Compound, Space group, Case, Method, Result
BeRbCl3, #36, "(010) facet, 6.9 Å film", TASK, ionization potential 7.10 eV
Sr4GeS5, I4, "In substituting for Sr, 1 in 16", DFT-PBEsol, M_tot per cell 1 Bohr magnetons; maximum spin magnetic moment on a single atom 0.275 Bohr magnetons
BiSb3S6, P21/m, "Hg substituting for Sb (site 1 of 3), 1 in 12", DFT-PBEsol, ΔE_sub 0.95 eV
Ru2LaGeN, #63, "(100) facet, 5.9 Å film", DFT-PBEsol, density of states within about 0.2 eV of the Fermi energy 0.732 states/eV per atom